First-principles data

Within r²SCAN, the (100) facet of Mg₃PdCu [Cmcm] (8.9 Å thick) is found to have a vacuum work function of 3.9 eV.
Within DFT-LDA, TaW₄Mo [P2₁/m] is found to have an electronic DOS in a window of about ±0.4 eV centered on the Fermi energy of 0.440 states/eV per atom.
Within GGA-PBEsol, the (111) facet of La₆NiSn₂ [Fm3̄m] (17.6 Å thick) is found to have a calculated E_g of 0.0 eV.
A neutral vacant B site (Vac(B)) (site 2 of 5) in LiB₆C [Amm2] (64-atom host supercell) was studied in r²SCAN, where its average outward movement of the atoms coordinating the defect site equals 0.035 Å and its maximum host-atom displacement equals 0.187 Å.